Within transition-state theory on r2SCAN+rVV10, MoO2Br2 adsorbed on a full inhibitor layer of (dimethylamino)trimethylsilane (bound by SiMe3(NMe2) + H* → SiC3H9* + C2H7N; 2.8 per nm²), less one molecule per cell, on amorphous SiO2 with 4.1 OH per nm² (1.45 nm² cell, gas at 10 Pa) (remark: not checked against measurements; one patch of a glass that a learned potential made; the slab has a lower form; with estimated vibrations) is found to have a log10 of the equilibrium fractional coverage by the intact molecule at 400 °C, ignoring reactions of -9.9.